Simulation summary

Within r2SCAN+rVV10, TaMoTe4 [P2/m, #10] is found to have a mean distance d_avg of the 6 nearest atoms from the Mo site of 2.748 Å. Within PBE+D3, high quartz (silicon(IV) oxide) (remark: doubtful) is found to have a hole effective mass (harmonic mean over directions) of 2.678 m_e. Within DFT-PBE, Ti3Ag [Pm-3m] is found to have a ν_H of 0.418, a polycrystalline longitudinal sound velocity of 4.895 km/s, a transverse acoustic velocity v_T in polycrystalline form of 1.836 km/s and a Debye temperature from elastic wave velocities of 240.4 K. aluminium nitride (AlN) [P63/mmc, #194] (external pressure of 3 GPa) was studied in DFT (LDA), where its calculated band-gap energy equals 1.9 eV. Experimentally, AlN (wurtzite, P63mc) at ambient pressure has a band gap of 6.2 eV (298 K). Within DFT-r2SCAN, Sc2Ti2O7 [C2/m, #12] (under biaxial strain of +0.75% in the (010) plane) is found to have an energy relative to the unstrained structure of 0.866 meV/atom and an average in-plane normal stress (+ tensile, − compressive) of 1.667 GPa. Ca2TiSiO6 [P4/mmm, #123] (uniaxially strained by -0.5% along [110]) was studied in SevenNet-l3i5+D3(BJ) (machine-learned potential), where its energy relative to the unstrained structure equals 0.239 meV/atom and its uniaxial stress (tension positive) equals -1.487 GPa. Within DFT-PBEsol, CdHgZn2Te4 [I-4] (+1.5% uniaxial strain along [110]) is found to have a mean atomic volume of 31 Å3/atom. Within DFT-PBEsol, NaBiZr2O6 [P4/mmm, #123] (cell parameters taken from NaBiTi2O6) (remark: doubtful) is found to have a hole effective mass (harmonic mean over directions) of 0.649 m_e. Within DFT-r2SCAN, HfZr2VN4 [Pmm2, #25] (FM ordering) is found to have a calculated band-gap energy of 0.0 eV. Within DFT-PBE, AgLiTa2O6 [R3, #146] (cell parameters taken from NaLiTa2O6) is found to have a calculated direct band gap of 2.344 eV. Within GW (G₀W₀@PBE), zinc-blende GaN [F-43m] is found to have a calculated band-gap energy of 2.3 eV. In the lab, it shows a band gap of 3.3 eV (zincblende, low temperature). Within GFN1-xTB (tight binding), Al3P2As [P3m1, #156] (under biaxial strain of +1.5% in the (10-10) plane) is found to have a lowest q = 0 optical phonon frequency ν_opt (minus sign if imaginary) of 61.17 cm⁻¹. hexagonal GST225 [P-3m1, #164] (applied [0001]–[1-100] shear of +1.2%) was studied in HSE06@PBE, where its calculated band-gap energy equals 0.4 eV. Experiment gives unstrained Ge2Sb2Te5 (hexagonal, P-3m1) an optical gap of 0.5 eV. Within DFT (LDA), CaSn2ZnO4 [P4mm, #99] is found to have a calculated direct band gap of 1.836 eV. Within DFT-PBEsol, Ta4MoWCo2 [P4/mmm] is found to have a DOS near E_F (about ±0.2 eV) of 0.690 states/eV per atom, a spin polarisation in the vicinity of the Fermi level of 38.04 % and a max. atomic spin moment m_s of 0.954 μB. Within DFT (LDA), GeMoCSn [Pmm2, #25] (remark: doubtful: it includes the strain energy of another functional's geometry) is found to have a formation energy from the elements of 0.7 eV/atom.